{"compound": "ReCu2Zn", "space_group": "P4/mmm", "method": "HSE12s", "density of states within about 0.4 eV of the Fermi level [states/eV per atom]": 0.317}
{"compound": "Ag6AsPS6", "space_group": "R3", "system": "external pressure of 0.5 GPa", "method": "r²SCAN", "electron effective mass [m_e]": 0.47}
{"compound": "silver fluoride", "system": "two-dimensional (2D) nanosheet", "method": "rVV10", "work function [eV]": 7.52}
{"compound": "Rb2LiCrI6", "space_group": "P-3m1", "system": "(0001) in-plane biaxial strain of -0.75%", "method": "MS0", "magnetic moment [μB/atom]": 0.30}